[AFQMC] AgLiSO4 [I-4, tetragonal]: cohesive energy = 4.157 eV/atom